Simulation summary

Pm-3m LaB6(111) on Fm-3m Au(111) by r2SCAN+rVV10 -> ideal work of separation (W_sep) 1.92 J/m^2, smallest cross-interface atomic separation 2.37 Å, Φ(LaB₆) − Φ(Au) -1.24 eV
Pm-3m YPd3(110) on R-3m LiRhO2(10-14) by r2SCAN+rVV10 -> smallest cross-interface atomic separation 2.15 Å, interface dipole potential -0.87 eV
interface between amorphous SmTaO₄ and 4H-SiC by r²SCAN (remark: a learned potential made the glass) -> ρ (insulator) 7.445 g/cc, gate dielectric optical permittivity ε_opt 3.973
Ti₂AlN (0001) on CdAs₂ (100) by r2SCAN+rVV10 with HSE06 band edges (remark: this method failed a lab check: a barrier's change between two metals on one substrate) -> φBn 0.02 eV, φBp 0.89 eV
MnTiO₃ (101̄4)/cubic CdSe (110) junction by r2SCAN+rVV10 -> ideal work of separation (W_sep) 0.62 J/m^2, smallest cross-interface atomic separation 2.23 Å, interface dipole potential -0.22 eV
crystalline Re₃Mo/amorphous HfO₂ interface, with 7 O/nm² at the interface by r²SCAN (remark: a learned potential made the glass) -> electrode work function (WF) after interface cleavage 5.704 eV, work of separation with slabs frozen at the interface geometry 2.607 J/m^2
Hg₀.₂₅Cd₀.₇₅S₀.₁₂₅Se₀.₈₇₅/ZnTe heterojunction, coherently strained to (001)-oriented ZnTe by HSE06 with spin–orbit coupling -> conduction band offset (ZnTe relative to Hg₀.₂₅Cd₀.₇₅S₀.₁₂₅Se₀.₈₇₅) 1.641 eV, valence band offset (Hg₀.₂₅Cd₀.₇₅S₀.₁₂₅Se₀.₈₇₅ relative to ZnTe) -0.629 eV, calculated band gap of Hg₀.₂₅Cd₀.₇₅S₀.₁₂₅Se₀.₈₇₅ 0.977 eV, calculated band gap of ZnTe 1.989 eV
ZrPt3 on SiGe(001) by r2SCAN with HSE06 band edges (remark: this method failed its lab check) -> φBn 0.68 eV, φBp 0.35 eV
Fm-3m LaS(100) on F-43m NbRuSb(110) by r2SCAN+rVV10 -> smallest cross-interface atomic separation 2.78 Å, interface dipole potential -2.15 eV
TlCl (110)/MgO (100) stack by r2SCAN+rVV10 with HSE06 band edges -> valence band offset (TlCl relative to MgO) 0.37 eV, conduction band offset (TlCl relative to MgO) -4.06 eV
Rh2Sb on Ge(001) by r2SCAN with HSE06 band edges (remark: this method failed its lab check) -> φBn 0.59 eV, φBp 0.07 eV
AlP (110)/InGaP₂ (100) [zincblende (110)] stack, lattice match 2 by r2SCAN+rVV10 (remark: not checked against measurements) -> valence band offset (AlP relative to InGaP₂) -0.81 eV, conduction band offset (AlP relative to InGaP₂) -0.31 eV